When PbGe10Te6 (R-3m) is calculated with r2SCAN+rVV10, the density is 6.21 g/cm³, the cohesive energy is 3.48 eV/atom and the states at Fermi level is 0.07 per eV per atom.

When Cr₂O₅ (Pmmn) is calculated with r2SCAN+U, the density is 3.30 g/cm³ and the energy above competing phases is 71 meV/atom.

We ran PBE on Cs₃K₂NaSb₂ (P3m1) and found that its formation energy is -0.39 eV per atom.

We ran r2SCAN+U on RaMn2ThO6 (P4/mmm) and found that its net magnetic moment is 0.80 μB per atom.

We ran r2SCAN+U on AlGdMgO₆Ti (Pc) (remark: the magnetic order is undecided) and found that its net magnetic moment is 0.70 μB per atom.

When BaHo2ZnO5 (I4/mcm) is calculated with PBE (remark: 4f moments left out), the net magnetic moment is 0.00 μB per atom.

We ran r2SCAN+D4 on P4N4Cl8 (P-4) and found that its net magnetic moment is 0.00 μB per atom.

When beta-NaFeO2-type MgN₂Sn is calculated with PBE, the density is 4.96 g/cm³, the energy above competing phases is -22 meV/atom and the cohesive energy is 4.14 eV/atom.

When Al₂Mn₈Si₂V₃W (P4/mmm) is calculated with PBEsol, the net magnetic moment is 0.30 μB per atom.

We ran HSEsol on Br₆CsTa (C2/c) and found that its calculated band gap is 2.99 eV.

When Co₂Mg₂NiO₅ (Immm) is calculated with r2SCAN+U, the net magnetic moment is 0.00 μB per atom.

We ran HSEsol on Ba₂Br₃Cl₃Sn (P31m) and found that its volume is 29.1 Å³ per atom.